LDA gives Cu3Al2GaO6 (C2/m) a CBM effective mass of 0.66 m_e.
r²SCAN gives layered CoLiO₂ (-3% biaxial strain in the (10-10) plane) a CBM effective mass of 1.70 m_e.